formula  space group  theory  result
Ac$_2$TlIn  Fm$\bar{3}$m  DFT-r2SCAN  electrons per atom (filled shells, Ac 6d) 2.1; band centre from the Fermi level (filled shells, Ac 6d) -2.07 eV; electrons per atom (filled shells, Ac 5f) 0.3; band centre from the Fermi level (filled shells, Ac 5f) -2.13 eV; electrons per atom (filled shells, Tl 6s) 1.3; band centre from the Fermi level (filled shells, Tl 6s) -6.71 eV
Zr$_{10}$Ga$_3$Bi$_3$  P$\bar{6}$2m  DFT-r2SCAN  absorption of a small sphere in water (400 to 700 nm) 16 μm²/μm³; absorption of a small sphere in water (700 to 1350 nm) 4.7 μm²/μm³
Sr$_3$MoN$_4$  Pmn2$_1$  DFT-r2SCAN  formation energy -1.06 eV/atom
MnNi3  P63/mmc  DFT-r2SCAN  states at the Fermi level 0.65 per eV per atom